PBE0-D3(BJ)/SMD//B3LYP-D4 predicts that water attack on cluster-modeled SiO$_{2}$ (Si(OH)$_{3}$-OSiH$_{3}$) with Si-O bond rupture in aqueous solution (+2 explicit H2O, pure H2O, associative) (remark: this method missed its lab check; the change with temperature is unreliable) has a log10(k$_{Eyring}$/s⁻¹) per bond at 80 °C in pure water of -1.9 and a log10(k$_{Eyring}$/s⁻¹) per bond at 160 °C in pure water of -1.2.
r²SCAN-D4/SMD//B3LYP-D4 gives aqueous-phase silicon–nitrogen bond hydrolysis assisted by H$_{2}$SO$_{4}$ in silicon nitride modeled as the Si(NH$_{2}$)$_{3}$-NHSiH$_{3}$ cluster (3 additional explicit water molecules, 1 M preassociated etchant, associative pathway) (remark: this method missed its lab check; the change with temperature is unreliable; probably overstates the barrier, as another protonated group would leave first; another path, with a much lower barrier, may be taken instead; ωB97M-V's Si-N barriers are far below those from measured etch rates) a common logarithm of the transition-state theory (TST) rate per bond per second with 1 molar pre-associated etchant at 80 °C of 7.0 and a common logarithm of the transition-state theory (TST) rate per bond per second with 1 molar pre-associated etchant at 160 °C of 8.0.
LC-ωPBE-D3(BJ)/SMD//B3LYP-D4 gives the wet-etch step in which aqueous H$_{3}$O⁺ breaks the Si-F bond of SiH$_{2}$(SiH$_{3}$)-F (a model cluster for silicon previously etched with a halogen) by acid hydrolysis (3 added explicit waters, c(etchant) = 1 mol/L, along the associative path) (remark: this method missed its lab check; the change with temperature is unreliable; probably too high, as the hydronium must stay beside the bond) a per-bond log10 TST rate (rate in s⁻¹) for 1 M etchant at T = 80 °C of 1.3 and a per-bond log10 TST rate (rate in s⁻¹) for 1 M etchant at T = 160 °C of 1.9.
LC-ωPBE-D3(BJ)/SMD//B3LYP-D4 gives the aqueous oxidation of the Ge-Ge bond of Ge(GeH3)(SiH3)(OH)-GeH3 (a cluster model of SiGe) by HO2⁻ (3 further explicit waters, etchant at 1 mol/L, one-step oxidation) (remark: this method missed its lab check; the change with temperature is unreliable; ωB97M-V's barriers for Ge and SiGe are far above those from measured etch rates) a per-bond log10 TST rate (rate in s⁻¹) for 1 M etchant at T = 80 °C of -4.6.